We ran r²SCAN+D3(BJ) on N substituting for S (site 6 of 6) in TaSn4S6Se4 (P3m1) (1 in 18) and found that its cell parameter a is 3.651 Å, its unit-cell parameter c is 29.95 Å, its ⟨dNN⟩ (dopant site, 3-fold coordination) is 2.134 Å and its volumetric strain based on volume per atom is -1.934 %. When a (110)-oriented Sr3CaS4 surface (P4/mmm) (5.9 Å thin film) is calculated with AM05, the valence band maximum below the vacuum level is 4.15 eV. We ran BEEF-vdW on a (10-10)-oriented Ru3Ir2Co surface (P-3m1) (6.9 Å thin film) (remark: doubtful) and found that its electron work function is 5.05 eV. We ran DFT-r2SCAN on CaPd2Sn (Pna21) and found that its density of electronic states g(E) within roughly 0.4 eV on either side of the Fermi level is 0.439 states/eV per atom. When PtNi3Al4 (I4/mmm) is calculated with DFT-HSE06, the computed band gap is 0.00 eV. When the Mg(Al) defect (site 1 of 4) in Al7P6As (Imm2) (substituted fraction x = 1/14) is calculated with PET-OMat-S (machine-learned potential), the energy of substitution is 0.99 eV. We ran DFT-PBEsol on the Va(K)[0] defect (site 1 of 2) in RbK2LaI6 (R3) (30-atom simulation cell, with respect to the elemental phases) and found that its defect formation enthalpy ΔHf is 4.18 eV. When the Zr(Sn) defect in δ-AuSn (substituted fraction x = 1/16) is calculated with DFT-r2SCAN, the density of electronic states g(E) within roughly 0.4 eV on either side of the Fermi level is 0.400 states/eV per atom. When the Cr(Cu) defect (4-fold site) in Ba2Cu3O5 (C2/m) (substituted fraction x = 1/15) is calculated with DFT-PBEsol, the energy of substitution is -1.90 eV. When the (010) surface of Pb3CdSnTe5 (Cm) (6.7 Å film) is calculated with DFT-r2SCAN, the E_vac − E_CBM is 4.19 eV. We ran DFT-PBEsol on Ga3Bi (P63/mmc) (remark: doubtful) and found that its density of electronic states g(E) within roughly 0.2 eV on either side of the Fermi level is 0.362 states/eV per atom. We ran r²SCAN+rVV10 on a (100)-oriented Rb2AgCl7 surface (C2/m) (10.0 Å thin film) and found that its valence band maximum below the vacuum level is 6.32 eV.